Crystal & Space group & System & Functional & Bond length d of the most stretched Ge–Ge pair at a tensile strain of 12.5% [Å] & Bond length d of the most stretched Ge–Ge pair at a tensile strain of 15% [Å] & Bond length d of the most stretched Ge–Ge pair at a tensile strain of 17.5% [Å] & Bond length d of the most stretched Ge–Ge pair at a tensile strain of 20% [Å] \\
\hline
Ge & Fd-3m & ordered substitutional alloy with Mg occupying 1/16 of the Ge sites, charge-neutral Ge15Mg cell with F-43m symmetry, under [111] uniaxial tensile stress, remaining stresses zero & r2SCAN & 2.768 & 2.861 & 2.980 & 3.133 \\